DFT results

a-In-Ga-O (cation ratio In:Ga = 3:1), Ga atom (bonded to 4 O; 3.00 Å from the defect) at interstitial H (charge -1; as a hydroxyl; nearest metals In at 2.6 Å, Ga at 2.8 Å, Ga at 2.8 Å, In at 2.9 Å and Ga at 3.0 Å); HSE06 on r2SCAN geometries (remark: such values missed their lab check; a learned potential made the glass; it may ionize in a larger cell; metals trap two of the electrons, and in HSE06 such forms are almost never as stable as charge +1); ⁷¹Ga quadrupolar coupling constant C_Q 23.6 MHz